When the (1 0 0) face of Pb2 S3 Sn2 Te1 in P-1 (film thickness 20.7 Å) is calculated with optPBE-vdW (remark: doubtful: it includes the strain energy of another functional's geometry), the E_surf is 0.46 J m⁻².

We ran SOGGA on a zirconium atom occupying a niobium lattice site in F4 Nb1 O1 Tl1 in C2 (sublattice concentration 1/4) (remark: doubtful: it includes the strain energy of another functional's geometry) and found that its substitutional energy is 0.61 eV.